First-principles data

In$_{2}$S$_{3}$ (indium sulfide) (R$\bar{3}$c), (0001)-oriented surface, terminated by In over 3 S, from the bulk band edges by DFT-HSE06 => ionization energy 7.24 eV
Sr2PdO3 (Immm), (110) surface, ending in Sr2PdO2 over O, from the bulk band edges by DFT-HSE06 => ionization energy 3.76 eV
double perovskite NaLa$_{2}$OsO$_{6}$(010), terminated by O over O and La, from the bulk band edges by DFT-r2SCAN => ionization energy 4.83 eV
ZnSO4 (Pnma), (011) surface, ending in half a plane of ZnO2 over O, from the bulk band edges by DFT-r2SCAN => ionization energy 8.58 eV